First-principles data

According to DD-PBE0, Cl_i in a-Ga-Zn-O (Ga:Zn = 5:1) (at a site where it rests at charge -1 as a chloride ion, with Cl bonded to Ga at 2.26 Å, Fermi level at the conduction band minimum, against ½Cl2) (remark: a learned potential made the glass; not checked against measurements; one site in one model; includes a lasting rearrangement of the glass) has a formation energy (charge -1) of -2.25 eV.
At the r2SCAN+rVV10//rev-vdW-DF2 level, RuO(Me-amd) adsorbed on Ru(0001) (Me-amd: N,N'-dimethylacetamidinate) (remark: the same calculation in rev-vdW-DF2 missed its lab check) shows a formation energy (against Ru(s), CH4(g), NH3(g), H2O(g) and H2(g)) of 3.98 eV.
According to rev-vdW-DF2, SiC adsorbed on the Al/Co termination of CoAl(110) (remark: this method missed its lab check) has a formation energy (against CH4(g), SiH4(g) and H2(g)) of 1.49 eV.
At the rev-vdW-DF2 level, atomic P adsorbed on Al/Rh-terminated RhAl(110) (remark: this method missed its lab check) shows a formation energy (against PH3(g) and H2(g)) of -0.88 eV.
At the RPBE//rev-vdW-DF2 level, TaNF on N-terminated ε-TaN(10$\bar{1}$1) (remark: the same calculation in rev-vdW-DF2 missed its lab check) shows a formation energy (against Ta(s), HF(g), NH3(g) and H2(g)) of -2.49 eV.
According to r2SCAN+rVV10//rev-vdW-DF2, NH adsorbed on Si-terminated tetragonal MoSi2(112) precovered with 16.9 Si per nm² (1.24 nm² cell) (remark: the same calculation in rev-vdW-DF2 missed its lab check on clean surfaces; the surface itself rearranges; the layer rearranges into a lower form than its reference) has a formation energy (against NH3(g) and H2(g)) of -1.33 eV and a change in adsorption energy from the clean surface (positive if weaker) of -0.73 eV.
According to optB88-vdW//rev-vdW-DF2, CHCO adsorbed on the W(110) surface (remark: the same calculation in rev-vdW-DF2 missed its lab check) has a formation energy (against CH4(g), H2O(g) and H2(g)) of 0.95 eV.
According to r²SCAN, Cl on O's site in amorphous In-Ga oxide (In:Ga = 3:1) (at an O site originally bonded to Ga at 1.89 Å, Ga at 1.98 Å, In at 2.15 Å, In at 2.45 Å, Fermi level at the conduction band minimum, against ½Cl2 and ½O2) (remark: a learned potential made the glass; not checked against measurements; one site in one model; in a larger cell the conduction band may take its electrons; the ion has left its site, so it's more like an interstitial near a neutral vacancy; includes a lasting rearrangement of the glass) has a formation energy (charge -1) of 5.33 eV.
According to HSE, F_O in amorphous In-Ga-Zn-O (In:Ga:Zn = 1:1:4) (O site originally coordinated by Ga (1.84 Å), Zn (1.92 Å) and In (2.17 Å), E$_{F}$ at the CBM, referenced to ½F$_{2}$ and ½O$_{2}$) (remark: a learned potential made the glass; not checked against measurements; one site in one model) has a formation energy (charge +1) of -1.13 eV and a formation energy (charge -1) of 0.10 eV.
At the HSE06 (relaxed in HSE06) level, one F atom replacing one O atom in a-InGaZnO$_{4}$ at a reduced density of 4.75 g/cm³ (O site, originally CN = 3 with r(O–Ga) = 1.86, 1.89 Å and r(O–In) = 2.23 Å, E$_{C}$ − E$_{F}$ = 0, w.r.t. ½F$_{2}$ and ½O$_{2}$) (remark: a learned potential made the glass; not checked against measurements; one site in one model) shows a formation energy (charge +1) of -0.60 eV and a formation energy (charge -1) of 0.13 eV.
According to RPBE//rev-vdW-DF2, Mo(CH3NCH2)(N(CH3)2)3 adsorbed on Mo(111) (remark: the same calculation in rev-vdW-DF2 missed its lab check; some starts fell apart, so it may be short-lived) has a formation energy (against Mo(s), CH4(g), NH3(g) and H2(g)) of 10.21 eV.
At the optB88-vdW//rev-vdW-DF2 level, Al(C$_{2}$H$_{5}$)Cl on Al-terminated RuAl(100) (remark: the same calculation in rev-vdW-DF2 missed its lab check) shows a formation energy (against Al(s), CH4(g), HCl(g) and H2(g)) of -0.83 eV.
According to PBEsol on r2SCAN geometries, a neutral vacant N site in NbN (niobium mononitride) (P$\bar{6}$m2) (remark: not checked against measurements) has a formation energy (against N2) of 4.64 eV.
According to r2SCAN+rVV10//rev-vdW-DF2, AlH3Br adsorbed on Al-terminated Al3Ta(110) (remark: the same calculation in rev-vdW-DF2 missed its lab check) has a formation energy (against Al(s), HBr(g) and H2(g)) of -2.61 eV.
According to r2SCAN+rVV10//rev-vdW-DF2, dmap adsorbed on Ni/Si-terminated NiSi(111) (dmap: 1-dimethylamino-2-propoxide) (remark: the same calculation in rev-vdW-DF2 missed its lab check) has a formation energy (against CH4(g), H2O(g), NH3(g) and H2(g)) of 2.70 eV.
According to HSE, O vacancy in the vicinity of the a-Al$_{2}$O$_{3}$/a-ZrO$_{2}$ interface (at a depth of 0.3 Å in amorphous Al$_{2}$O$_{3}$ from interface 2, with 1 Al and 2 Zr nearest neighbors, E$_{F}$ = E$_{VBM}$ of a-ZrO$_{2}$, relative to molecular O$_{2}$) (remark: one site in one model; not checked against measurements) has a formation energy (charge +1) of 2.61 eV and a formation energy (charge 0) of 6.09 eV.
At the r²SCAN level, F_O in amorphous In-Ga-Zn-O (In:Ga:Zn = 3:2:1) (O site, original bond lengths Ga–O 1.87 Å, Zn–O 2.04 and 2.09 Å, In–O 2.10 Å, E$_{F}$ at the CBM, referenced to ½F$_{2}$ and ½O$_{2}$) (remark: a learned potential made the glass; not checked against measurements; one site in one model; in a larger cell the conduction band may take its electrons) shows a formation energy (charge -1) of 1.50 eV.
According to RPBE//rev-vdW-DF2, CH2N adsorbed on Ir(111) (remark: the same calculation in rev-vdW-DF2 missed its lab check) has a formation energy (against CH4(g), NH3(g) and H2(g)) of 1.89 eV.
According to r²SCAN, N on O's site in amorphous In-Ga-Zn oxide (In:Ga:Zn = 1:3:2) (at an O site originally bonded to Ga at 1.79 Å, Zn at 1.94 Å, Zn at 2.10 Å, In at 2.41 Å, Fermi level at the conduction band minimum, against ½N2 and ½O2) (remark: a learned potential made the glass; not checked against measurements, and a related check on crystals missed; a single hole may be bound too weakly; one site in one model) has a formation energy (charge 0) of 4.72 eV.
At the rev-vdW-DF2 level, Mo(cyclo[CCHCHCHCH])Cp adsorbed on Si-terminated Mo3Si(110) (remark: this method missed its lab check) shows a formation energy (against Mo(s), CH4(g) and H2(g)) of 9.73 eV.
At the r2SCAN+rVV10//rev-vdW-DF2 level, COOH adsorbed on the Rh(211) surface (remark: the same calculation in rev-vdW-DF2 missed its lab check; the slab's lower magnetic state isn't used) shows a formation energy (against H2O(g), CH4(g) and H2(g)) of 1.05 eV.
According to rev-vdW-DF2, CCCC adsorbed on Si-terminated NiSi2(111) (remark: this method missed its lab check; the surface itself rearranges) has a formation energy (against CH4(g) and H2(g)) of 8.72 eV.
At the HSE level, interstitial hydrogen near the interface between amorphous ZrO$_{2}$ and the underlying amorphous SiO$_{2}$ (z = 0.8 Å into a-SiO$_{2}$ (z = 0 at interface 1), nearest bonded atoms 1 O at q = +1 and 1 Zr at q = -1, ε$_{F}$ = ε$_{VBM}$ of a-ZrO$_{2}$, μ set by molecular H$_{2}$) (remark: one site in one model; the H stays a proton, with its electrons on the stack's own atoms; not converged with the cell's size; not checked against measurements) shows a formation energy (charge 0) of 1.53 eV.
According to HSE06 (relaxed in HSE06), an O vacancy in amorphous In-Zn oxide (In:Zn = 1:3) (mean over sites, Fermi level at the conduction band minimum, against ½O2) (remark: a learned potential made the glass; not checked against measurements; some of its traps are shallow in r2SCAN, and may ionise in a larger cell) has a formation energy (charge 0) of 3.40 eV.